{"compound": "amorphous In-Zn oxide (In:Zn = 1:1)", "system": "O atom (bonded to 1 In and 3 Zn at 1.95 to 2.20 Å), defect-free, quenched sample 2", "method": "LAK on r2SCAN geometries", "remark": "such values missed their lab check; a learned potential made the glass; the sign means little, as η is near 1", "nuclear quadrupole coupling constant C_Q of ¹⁷O [MHz]": -1.34}
{"compound": "amorphous InGaZnO4 (cooled at 270 K/ps)", "system": "O atom (bonded to 1 In and 2 Ga; 3.75 Å from the defect) at an O vacancy holding one H (charge -1; as H on metal; the missing O was bonded to 2 In and 1 Ga; nearest metals Ga at 1.6 Å, In at 2.1 Å, In at 2.7 Å, Ga at 3.5 Å and Ga at 3.6 Å)", "method": "HSE06 on r2SCAN geometries", "remark": "such values missed their lab check; a learned potential made the glass; it may ionize in a larger cell; metals trap two of the electrons, and in HSE06 such forms are almost never as stable as charge +1", "nuclear quadrupole coupling constant C_Q of ¹⁷O [MHz]": 4.73}
{"compound": "amorphous Ga-Zn oxide (Ga:Zn = 1:2)", "system": "O atom (bonded to 2 Ga and 2 Zn; 2.81 Å from the defect) at an O vacancy holding one H (charge -1; as H on metal; the missing O was bonded to 2 Ga and 2 Zn; nearest metals Ga at 1.8 Å, Zn at 2.6 Å, Zn at 2.8 Å, Zn at 3.3 Å and Zn at 3.4 Å)", "method": "LAK on r2SCAN geometries", "remark": "such values missed their lab check; a learned potential made the glass; metals trap two of the electrons, and in HSE06 such forms are almost never as stable as charge +1; includes a lasting rearrangement of the glass; the sign means little, as η is near 1", "nuclear quadrupole coupling constant C_Q of ¹⁷O [MHz]": -2.45}
{"compound": "alpha-cristobalite SiO2 (101) surface carrying 4.9 × 10¹⁴ single silanols/cm²", "system": "band of the Si-O stretch of OH bonded to Si (mixed with the bend of OH bonded to Si; motion of the slab's own bonds; 3 modes per cell) at the reacting site before the step O-H* + Mo(NtBu)2(NMe2)2 → O-Mo(NtBu)2(NMe2)* + HNMe2, cell covering 1.6 square nanometres", "method": "GGA-PBEsol", "average bond length for the stretching mode [angstrom]": 1.642}
{"compound": "gas-phase reaction AlH2(NMe2) → AlH + HNMe2", "method": "transition-state theory on ωB97M-V//PBE0-D3(BJ)", "remark": "not checked against measurements; the program warned about an electronic state", "log10[k∞(200 °C)/s⁻¹]": -18.1, "log10[k∞(300 °C)/s⁻¹]": -12.5, "log10[k∞(400 °C)/s⁻¹]": -8.6}
{"compound": "the reaction SiHN(CH3)2* → SiN(CH3)2* + H* on Si-terminated CoSi2(111)", "method": "optB88-vdW//rev-vdW-DF2", "remark": "not checked against measurements", "energy change of the surface reaction, each species adsorbed on its own [eV]": 0.18}
{"compound": "gas-phase dissociation LiCp⁺ → Li⁺ + Cp", "method": "ωB97M-V//ωB97X-D3(BJ)", "remark": "not checked against measurements", "dissociation energy at 0 K [eV]": 1.46}
{"compound": "hydroxylated monoclinic HfO2 (-111) facet with 2.3 terminal OH and 2.3 μ-OH groups per nm²", "system": "O atom (in CHO2; bonded to C, and to Hf of the surface; one of 2 alike) of reacted HCOOH (split into CHO2 (on Hf) and H (on O)), surface coverage 0.76 nm⁻²", "method": "r2SCAN+rVV10", "remark": "other products may be lower", "r(O-C) [angstrom]": 1.25, "bond length between adsorbate O and surface Hf [angstrom]": 2.22, "z coordinate relative to the highest non-hydrogen atom of the slab without adsorbate [angstrom]": 0.3}
{"compound": "single Mo adatom on the Al(110) surface", "method": "r2SCAN+rVV10", "remark": "this method missed its lab check on barriers; the adatom is metastable, as it's lower once it enters or rearranges the surface; a lower route may have been missed", "E_a for hopping along the second-fastest diffusion direction [eV]": 2.197}
{"compound": "a Wulff-shaped particle of brookite (Pbca) TiO2", "system": "bare, from bulk and surface energies alone", "method": "PBEsol on r2SCAN+rVV10 geometries", "remark": "the same calculation in r2SCAN+rVV10 missed its lab check; probably wrong, as the bulk phases come out in the wrong order", "equivalent sphere diameter above which it is more stable than the rutile (P42/mnm) phase (at that phase's density) [nm]": 3.0}
{"compound": "Mg-doped rocksalt GaN with 6.25% cation substitution and charge-compensating vacancies on 2.08% of the nitrogen sites", "system": "fully relaxed, single Ga45Mg3N47 SQS", "method": "r²SCAN", "remark": "not checked against measurements", "cell length a [angstrom]": 4.230}
{"compound": "amorphous In-Ga-Zn oxide (In:Ga:Zn = 1:1:4)", "system": "O atom (bonded to 2 In and 1 Ga at 1.82 to 2.19 Å), defect-free, quenched sample 1", "method": "r²SCAN", "remark": "such values missed their lab check; a learned potential made the glass", "nuclear quadrupole coupling constant C_Q of ¹⁷O [MHz]": 4.22, "electric field gradient asymmetry parameter": 0.44}